{"compound": "TiNiGe", "space_group": "Pnma, no. 62", "method": "LDA", "volume [A^3/atom]": 13}
{"compound": "LiAlSn2O6", "space_group": "P4/mmm, no. 123", "method": "rigid-ion Morse (force field)", "softest optical mode frequency at q = 0 (negative if unstable) [cm-1]": -277.6}